DFT results

Compound & Space group & System & Method & Density of states within about 0.4 eV of the Fermi energy [states/eV per atom] \\
\hline
RuAsO4 & I41md & - & vdW-DF3-opt1 & 0.412 \\
L11 PtCu & R$\bar{3}$m, #166 & Ag substituting for Pt (Ag$_{\mathrm{Pt}}$), 1 in 16 & GGA-PBEsol & 0.499 \\